Calculated properties

[HSE06 (VASP, on a learned potential's structure)] Si migration along the Si¹⁺–O–Si⁴⁺ path at the Si(110)/SiO₂ interface under -0.1% strain (model A, across 8, ∠Si–O–Si = 135°): reaction energy of the hop = 1.38 eV, activation energy for migration = 1.97 eV
[PET-MAD (a learned potential)] Si³⁺–O–Si⁴⁺ migration path of Zn across site 1 (Si(001)/SiO₂ interface, model B, θ(Si–O–Si) = 123°) at a strain of +1.4%: reaction energy of the hop = -0.531 eV, activation energy for migration = 0.583 eV
[LDA (SIESTA, on a learned potential's structure, single-ζ)] Σ17(530) molybdenum grain boundary with sulfur replacing the host atoms at the roomy site and the tight site: specific grain boundary resistance = 1.033 fΩ m²
[DFT (r2SCAN)] Rh Σ13(320) GB with interstitial S (site 1), substitutional Si (expanded site) and substitutional P (compressed site): segregation energy normalized by the number of defects = -1.17 eV, GB energy = -0.601 J m⁻², GB excess volume = 1.75 Å
[MP2 (PySCF)] formation of H₃Sn–Si(OH)(NH₂)–PH₂ from Si(OH)(NH₂) and H₃Sn–PH₂ by insertion: complex binding energy = 10.82 kJ mol⁻¹, insertion barrier height = 57.85 kJ mol⁻¹, overall reaction energy = -130.62 kJ mol⁻¹
[CCSD(T) at the basis limit] formation of H₃Sn–Ga(GeH₃)–OH from Ga(GeH₃) and H₃Sn–OH by insertion: complex binding energy = 56.87 kJ mol⁻¹, insertion barrier height = -33.49 kJ mol⁻¹, overall reaction energy = -162.13 kJ mol⁻¹
[CCSD(T) at the basis limit] formation of H₃C–CF(OH)–SiH₃ from CF(OH) and H₃C–SiH₃ by insertion: insertion barrier height = 105.09 kJ mol⁻¹, overall reaction energy = -170.35 kJ mol⁻¹, singlet-triplet energy gap ΔEST of the attacker = 242.77 kJ mol⁻¹
[r²SCAN (CP2K, on a learned potential's structure)] a (10-12) grain boundary in Ru with S in hole 1: specific grain boundary resistance = 0.9688 fΩ m²
[HSE06 (CP2K, on a learned potential's structure, mesh: 2)] B hopping along Si⁰-Si³⁺-O at a Si(110)/SiO2 interface, model E (entry 1: Si-Si 2.34 Å, Si-O-Si 115°) at -3.0% strain with charge +1: reaction energy of the hop = -0.453 eV, activation energy for migration = 1.23 eV
[DFT (r2SCAN)] (10-13) grain-boundary interface in ruthenium: GB energy = 0.793 J m⁻², GB excess volume = 0.124 Å, specific grain boundary resistance = 0.3175 fΩ m²
[a tunnelling model on r²SCAN (VASP, relaxed)] a-Ti₀.₅₀Si₀.₅₀/Si interface model 14 with B_Si in plane 5 (site 1, 4 Si in the first shell): log₁₀(ρc in Ω·cm²) = -9.39
[PET-MAD (a learned potential, unrelaxed)] a-Ti₀.₃₃Si₀.₆₇/Si interface model 3 with In_Si in plane 2 (site 1, 4 Si in the first shell): energy of segregation from the bulk = 0.0237 eV
[BEEF-vdW (VASP, free layers: 2, k points: 12, layers: 4)] oxygen on Rh(111) at +2% strain: O chemisorption energy at 1/4 ML = -1.83 eV, E_ads(O) from 1/4 to 1/2 ML = -1.50 eV, differential O adsorption energy from 1/2 to 1 ML = -0.853 eV
[DFT (r2SCAN)] a Σ13(510) grain boundary in W with S in hole 1, in a 2-fold cell: segregation energy normalized by the number of defects = -3.78 eV, GB excess volume = 0.423 Å, specific grain boundary resistance = 1.070 fΩ m²
[BEEF-vdW (Quantum ESPRESSO)] O/Ir(1 ML)/Au(111): O chemisorption energy at 1/4 ML = -3.08 eV, E_ads(O) from 1/4 to 1/2 ML = -1.96 eV, differential O adsorption energy from 1/2 to 1 ML = -1.60 eV, work function shift at 1/4 ML coverage = -0.29 eV, perpendicular stretch frequency ν⊥ of O adatoms at 1/4 ML = 284 cm⁻¹
[PET-MAD (a learned potential)] H migrating along Zn-Si³⁺-O (Zn substituting for Si⁰) at the Si(110)/SiO₂ interface (model H, entry 52, Si-Si bond length 2.31 Å, Si-O-Si bond angle 146°) under +1.0% strain in charge state +1: ΔEf referenced to the atom in the Si crystal and the host at the same charge q = -1.74 eV, reaction energy of the hop = 1.20 eV
[PET-MAD (a learned potential)] O₂ on (0001)-oriented rhenium with an oxygen adlayer of 3/4 monolayer: barrier to O₂ dissociation = 0.00 eV, O₂ dissociative chemisorption energy = -7.62 eV
[a tunnelling model on r²SCAN (VASP, relaxed)] Ga in a void of the film (site 1, with 2 Ti and 8 Si as neighbours) at a contact of amorphous Ti0.50Si0.50 on Si, sample 10: log₁₀(ρc in Ω·cm²) = -8.57
[LDA (Quantum ESPRESSO, on a learned potential's structure, mesh ang: 42)] Σ5(310) boundary in copper with S occupying interstice 1 and O occupying interstice 3: segregation energy normalized by the number of defects = -1.31 eV, GB energy = -1.07 J m⁻²
[PET-MAD (a learned potential)] oxygen on a monolayer of Pt on Ru(0001), after 3 L of O2 at 350 K: differential E_ads(O) at final coverage = -0.785 eV, mean adsorption energy of oxygen = -1.24 eV
[PET-MAD (a learned potential)] Σ9(221) Rh GB interstitially co-doped with Cl (position 1) and Si (position 2): segregation energy normalized by the number of defects = -1.34 eV, GB excess volume = 1.40 Å
[DFT (r2SCAN)] a-Co₀.₅₀Si₀.₅₀/Si interface model 2 with Ga_Si in plane 4 (site 2, 4 Si in the first shell): volume expansion caused by the dopant = -0.253 Å³, residual energy (dopant removed) = 0.00042 eV, absolute residual ΔV after dopant removal = 0.030 Å³
[r²SCAN (VASP, relaxed)] wide sample 6 of the contact of amorphous Ti₀.₅₀(Si,Ge)0.50 on Si₀.₅Ge₀.₅ with Ge replaced by Sb at plane 3, site 5 (1 Ge and 3 Si neighbours): energy of segregation from the bulk = -0.74 eV, ΦBn shift = -0.284 eV, volume expansion caused by the dopant = 9.61 Å³
[PET-MAD (a learned potential, unrelaxed)] sample 11 of the contact of amorphous Ti₀.₅₀(Si,Ge)0.50 on Si₀.₅Ge₀.₅ with Ge replaced by S at plane 1, site 4 (2 Ge and 2 Si neighbours): energy of segregation from the bulk = -0.614 eV
[r²SCAN (VASP, relaxed, force limit: 0.01)] Se-doped a-Ti₀.₅₀Si₀.₅₀/Si contact (wide sample 6, dopant on Si site 14 in the film, next to 5 Ti + 2 Si): energy of segregation from the bulk = -1.75 eV, ΦBn shift = 0.0118 eV, volume expansion caused by the dopant = 2.80 Å³
[r²SCAN (VASP, relaxed, test path: True)] O migration along Si⁰–Si²⁺–O at the Si(001)/SiO₂ interface (model A, entry 15, Si–Si distance 2.34 Å, Si–O–Si angle 138°): reaction energy of the hop = 5.81 eV, activation energy for migration = 5.81 eV
[DFT (r2SCAN)] amorphous Ti₀.₅₀(Si,Ge)0.50 contact to Si₀.₅Ge₀.₅ with In replacing Ge in the film (wide sample 3, site 17, neighbouring atoms 5 Ti, 1 Ge and 3 Si): volume expansion caused by the dopant = 6.41 Å³, residual energy (dopant removed) = 0.00073 eV, absolute residual ΔV after dopant removal = 0.14 Å³
[LDA (SIESTA, on a learned potential's structure, basis: double-ζ polarised, mesh ang: 28, transmission mesh ang: 130)] Σ5(310) copper grain boundary with sulfur occupying interstitial position 1: specific grain boundary resistance = 0.8903 fΩ m²
[PET-MAD (a learned potential)] oxygen on a monolayer of Mg on Os(0001) at +8% strain: O chemisorption energy at 1/4 ML = -5.26 eV, E_ads(O) from 1/4 to 1/2 ML = -5.03 eV, differential O adsorption energy from 1/2 to 1 ML = -4.07 eV, perpendicular stretch frequency ν⊥ of O adatoms at 1/4 ML = 356 cm⁻¹
[PET-MAD (a learned potential)] Mo Σ19(116) GB + O (interstitial, site 2): segregation energy normalized by the number of defects = -2.15 eV, GB excess volume = 0.338 Å
[PET-MAD (a learned potential)] Mo Σ3(112) grain boundary with a vacancy at the tight site: segregation energy normalized by the number of defects = -2.64 eV, GB excess volume = 0.0373 Å
[r²SCAN (our DFT code, unrelaxed)] As-doped a-Ti₀.₅₀Si₀.₅₀/Si contact (wide-cell sample 3, dopant on Si site 1 in plane 2, with 4 Si neighbors): energy of segregation from the bulk = -0.464 eV, ΦBn shift = -0.0478 eV